Within GGA-PBEsol, corundum-type vanadium sesquioxide (space group R-3c) (remark: doubtful) is found to have an E_f of -2.40 eV atom⁻¹. In experiments on it, the formation enthalpy is -1219 kJ/mol (298 K).

Cu3Sn (space group Pm-3m) was studied in LDA (remark: doubtful: it includes the strain energy of another functional's geometry), where its E_f equals 0.04 eV atom⁻¹. Measurements on Cu3Sn (ε) find a formation enthalpy of -30 kJ/mol.

Within LDA, Nb4W2SiGe3 (space group Amm2) is found to have an E_f of -0.32 eV atom⁻¹.

TaNbCSe2 (space group Cm) was studied in r²SCAN-L (remark: doubtful: it includes the strain energy of another functional's geometry), where its E_f equals -0.87 eV atom⁻¹.

Tl3AlGa2Se4Te2 (space group Cm) was studied in r²SCAN+D3(BJ), where its E_f equals -0.40 eV atom⁻¹.

Hf2VS6 (space group R-3) was studied in r²SCAN+rVV10 (remark: doubtful: it includes the strain energy of another functional's geometry), where its E_f equals -1.57 eV atom⁻¹.

Sc5Rh6Ga (space group Immm) was studied in HSE06 (remark: doubtful: it includes the strain energy of another functional's geometry), where its E_f equals -1.24 eV atom⁻¹.

Within PET-MAD-S 1.6 (machine-learned potential), Rb2AgCl7 (space group C2/m) is found to have an E_f of -1.14 eV atom⁻¹.